Calculated properties

| Compound | Symmetry | Method | Shortest Pd–X distance (X in the first shell) [Å] | Longest Pd–neighbour distance in the first coordination sphere [Å] |
|---|---|---|---|---|
| Cl5 F3 Pd2 | Cm, #8 | r2SCAN meta-GGA | 1.868 | 2.454 |